DFT results

At the HSE06 hybrid DFT level, interstitial F paired with interstitial H in wurtzite gallium nitride (charge +1, spin 1/2, about C1 symmetry, nucleus: Ga with 4 N at 1.90 to 1.94 Å, 1.9 Å from the atom with the most spin) (remark: a lower, rearranged state exists; the isotropic part lacks core polarization) shows a principal ⁶⁹Ga hyperfine value (smallest in size) of -76.4 MHz, a principal ⁶⁹Ga hyperfine value (middle in size) of -83.7 MHz and a principal ⁶⁹Ga hyperfine value (largest in size) of -89.7 MHz.